LDA on r2SCAN+rVV10 geometries predicts that a wurtzite Al0.75Y0.25N(0001) film sandwiched between N-terminated TaN(111) electrodes under short-circuit conditions (ferroelectric: 8 cation layers, single domain, ordering: zigzag minority-cation chains, electrodes: rock-salt TaN strained to the ferroelectric, interfaces: abrupt) (remark: the same calculation in HSE06 missed its lab check; the electrode is strained by up to 7.8%; an electrode reconstructed) has a Φ_n (P pointing away from the interface) of 0.89 eV, an electron injection barrier at the electrode to which the polarization points of 1.16 eV, a hole barrier height for polarization directed away from the interface of 1.85 eV and a hole Schottky barrier height with polarization pointing toward the interface of 1.58 eV.
optB88-vdW//r2SCAN+rVV10 gives the reaction [S]* + HfI4 → I* + [S]HfI3* at a full inhibitor layer of butanethiol (bound by BuSH → C4H9* + S* + ½ H2; 2.7 per nm²) on W(110) (clean surface) (in-plane cell area 1.48 nm²) (remark: not checked against measurements) a reaction energy from the separated reactants to the adsorbed products of -0.87 eV and a reaction energy including product desorption, relative to the separated reactants of 3.35 eV.
transition-state theory on rev-vdW-DF2//r2SCAN+rVV10 predicts that the reaction [C6H4N3]* + Ru(EtCp)2 → EtCp* + [C6H4N3]Ru(EtCp) (Ru(EtCp)2 = bis(ethylcyclopentadienyl)ruthenium) at a full inhibitor layer of benzotriazole (bound by benzotriazole + OH* → C6H4N3* + H2O; 2.1 per nm²), less one molecule per cell, on amorphous SiO2 surface with an OH density of 4.1 nm⁻² (surface cell area 1.45 nm², p = 10 Pa) (remark: not checked against measurements; from a constrained structure, not a true saddle; one patch of a glass that a learned potential made; the reference layer relaxed to a lower form; the slab has a lower form; with estimated vibrations) has a log10 of the forward rate constant from the adsorbed state (s⁻¹) at 250 °C of -10.6.
HSE predicts that In-substituted m-phase ZrO2 (P21/c) with an In cation fraction of 12.5% and a compensating O-vacancy fraction of 3.12% (zero pressure, one Zr28In4O62 SQS) (remark: not checked against measurements) has a tr(ε_∞)/3 of 4.39.
r²SCAN predicts that F_i at the (113) twin in C54 TiSi2 (most stable site, one solute atom per 0.72 nm², with a the shortest axis and c the longest) has a smallest F-Ti spacing around the F solute of 1.97 angstrom, a Bader partial charge of the F impurity atom of -0.83 e and a Voronoi volume of the F solute of 13.0 Å³.
r2SCAN molecular dynamics predicts that the recoil ejection of H from the surface of Si(111), with one CH3 on each top Si atom (outermost H coordinated to 1 C of the surface, one run after a 5.272 eV kick straight out along the normal, lateral cell area 1.15 nm², 0 K) has an increase in potential energy at t = 1.75 fs of 0.97 eV, an increase in potential energy at t = 3.84 fs of 2.71 eV, an increase in potential energy at t = 6.77 fs of 4.00 eV, an increase in potential energy at t = 13.08 fs of 4.73 eV and an increase in potential energy at t = 27.53 fs of 4.53 eV.
PBE0-D3(BJ)//ωB97X-D3(BJ) gives the product complex of the gas-phase reaction Si(CH3)3(NHSi(CH3)3) + Si(OH)(NH2)3 → Si(CH3)3(OSi(NH2)3) + Si(CH3)3(NH2) (singlet; second reactant: a molecular model of a silanol on nitride; surface modeled: silicon nitride) (remark: not checked against measurements) an enthalpy minus the summed enthalpies of the isolated reactants, all at 298 K of -82.5 kJ/mol.
ωB97X-D3(BJ) predicts that gaseous Hf(SMe)4⁺ (doublet, cation of: tetrakis(methanethiolato)hafnium) has a shortest centre–ligand Hf–S bond distance of 2.352 angstrom, a longest center-to-ligand Hf–S distance of 2.483 angstrom, a S-Hf-S bond angle (min.) of 71 deg and a widest S–Hf–S angle of 127 deg.
r2SCAN on HSE06 geometries predicts that an O vacancy (VO) in Hf1 O4 Si1 in I41/amd (charge -1, spin 1/2, about Cs symmetry, nucleus: O with 1 Si at 1.69 Å and 2 Hf at 2.09 to 2.23 Å, 3.94 Å from the atom with the most spin, mean of 2 alike) (remark: this charge is never the stable one; in a test radical the isotropic part was over 25% off the all-electron value) has a ¹⁷O isotropic hyperfine coupling constant of -12.4 MHz and an axial component of the ¹⁷O hyperfine tensor, (A∥ − A_iso)/2 of -1.65 MHz.
r²SCAN gives an O atom (bonded to 2 In, 1 Ga and 1 Zn; 4.00 Å from the defect) at interstitial H (charge +1; as a hydroxyl; nearest metals In at 2.6 Å, In at 2.7 Å, Zn at 2.7 Å, Zn at 2.8 Å and Zn at 3.0 Å) in amorphous indium gallium zinc oxide with an atomic ratio of In:Ga:Zn = 2:1:2 (remark: not checked against measurements; a learned potential made the glass; without the cell's charged background, about 0.2 eV higher per unit of positive charge; with the core hole its sign may differ) an initial-state chemical shift of the O 1s binding energy from its mean in the defect-free film of 0.66 eV and an initial-state ΔBE(O 1s) vs. the same atom without the defect of 0.20 eV.
r2SCAN with HSE06 band edges predicts that Hf substituting for Si (HfSi) in α-Si3N4 in P31c (substitutional on Wyckoff site 6c, surrounded by 4 nitrogen atoms at a mean 1.74 Å, atoms taken from and returned to the pure elements) (remark: not converged with the cell's size; not checked against measurements) has a midgap formation energy of 0.25 eV and a most stable charge state with the Fermi level at midgap of 0.00 e.
r2SCAN ΔSCF on r2SCAN+rVV10 geometries predicts that a C atom (in C8H10O2Ru; bonded to O and Ru; C-O 1.20 Å, C-Ru 1.84 Å) of the adsorbed product of the step Ru(dmbd)(CO)3 → Ru(dmbd)(CO)2* + CO* (dmbd = 2,3-dimethylbutadiene) on bare TiN(100) (coverage 0.86 per nm²) (remark: not checked against measurements; the product may have lower forms) has a C 1s core-level shift (CLS), vacuum-referenced by adding the adsorbate-free surface's work function, from the C with bonded neighbors O and Ru in gaseous Ru(dmbd)(CO)3 of -4.52 eV, an initial-state part of the C 1s shift (relative to C bonded to O and Ru in gaseous Ru(dmbd)(CO)3, after adding the adsorbate-free surface's work function) of -1.73 eV and a final-state (screening) part of the C 1s shift (relative to C bonded to O and Ru in gaseous Ru(dmbd)(CO)3, after adding the adsorbate-free surface's work function) of -2.79 eV.
r2SCAN-D4//ωB97X-D3(BJ) gives gaseous Cu(OH)(dmap) (name: (1-dimethylamino-2-propoxo)(hydroxo)copper) (remark: not checked against measurements; a ground state's spin is unsure; the ion is at best metastable) an adiabatic ionization energy of 7.82 eV.
r2SCAN+rVV10//rev-vdW-DF2 gives NH2NH(ads) → NHNH(ads) + H(ads) on the Ru(10-11) surface (remark: the same calculation in rev-vdW-DF2 missed its lab check) an E_a from the adsorbed reactant of 0.80 eV.
r2SCAN+rVV10 gives ClF3/m-HfO2(-111) (clean surface) (molecular adsorbate, areal density 0.76 nm⁻²) (remark: at best metastable, as a reacted form is lower in r2SCAN+rVV10) a minimum F-Hf distance between adsorbate F and surface Hf of 2.20 angstrom, a minimum Cl-O distance between adsorbate Cl and surface O of 1.91 angstrom and a largest Δr(Cl–F) upon adsorption of 0.216 angstrom.
PBEsol + Boltzmann transport with a constant mean free path predicts that Sr3 Tl5 in Cmcm (geometry optimized at the r²SCAN level, axis convention b < a < c) (remark: the same calculation in r2SCAN missed its lab check) has an apparent carrier concentration from the magnitude of the mean Hall coefficient at 295 K of 4.76 ×10²² cm⁻³ and a carrier Hall mobility normalised to a mean free path of 1 nm at 295 K of 0.453 cm²/(V s).